Calculated properties

## Sb2SSeTe (R3m), nanosheet, 3 layers
DFT (LDA) results
calculated E$_{gap}$: 0.00 eV